DFT results

O vacancy in low-density a-InGaZnO₄ (density 5.24 g/cm³), 168-atom supercell, sample 5 / DD-PBE0 + transition-state theory with r2SCAN prefactors (remark: a learned potential made the glass; not checked against measurements; corrected for the glass's own relaxation) / Ea from an Arrhenius fit of the defect diffusivity over 100–400 °C, charge state +2: 2.18 eV / log10 of the diffusion prefactor in cm²/s (charge +2, 100 to 400 °C): 0.3